First-principles data

CO/cubic TaN(100) adsorption system (bare surface, distorted), not dissociated, surface concentration 0.65E14 cm-2 by vdW-DF2 (remark: the thin slab distorts; the surface is metastable, as it has a lower form; at best metastable, as a reacted form is lower in r2SCAN+rVV10; a bond of the surface opens) → minimum C-N distance between adsorbate C and surface N 1.19 angstrom
reaction WCl₅(C₂H₄)(g) → WCl₅(g) + C₂H₄(g) by ωB97M-V//ωB97X-D3(BJ) (remark: not checked against measurements) → bond dissociation energy at 0 K 0.33 eV
reaction Ru(PhEt)* → Ru* + PhEt* on Ru(10-11), PhEt: ethylbenzene by optB88-vdW//rev-vdW-DF2 (remark: this method puts whole depositions too far uphill) → ΔE of reaction with adsorbates at infinite separation -0.22 eV
gaseous HfEt(NMe2), name: (dimethylamido)(ethyl)hafnium by ωB97M-V//ωB97X-D3(BJ) (remark: not checked against measurements; the spin-orbit correction may lower a closed shell slightly too much; more diffuse functions might bind the anion more) → EA_adiab 0.11 eV